First-principles data

At the r²SCAN level, Ag2SeI4 (space group I4/m) (lattice fixed to that of Ag2TeI4) shows a computed lowest direct bandgap of 1.629 eV.